DFT results

At the SevenNet-l3i5 (machine-learned potential) level, PbZn3Se2Te2 (space group Pm) shows a lowest optical phonon at the zone centre (negative if imaginary) of 10.77 cm⁻¹. According to rVV10, PbRu2NbO6 (space group P4/mmm) (remark: doubtful) has a net moment of 0.05 μB per atom. At the DFT (PBE) level, HfZrO4 (space group R-3m) (remark: doubtful: it includes the strain energy of another functional's geometry) shows an energy relative to the I41/a structure of 34.80 meV/atom. At the PBE+D3(BJ) level, W3MoSe8 (space group Imm2) (-2.25% biaxial strain in the (010) plane, other dimensions held) shows an energy relative to the unstrained cell of 15.81 meV/atom and a mean in-plane stress, positive in tension of -5.842 GPa.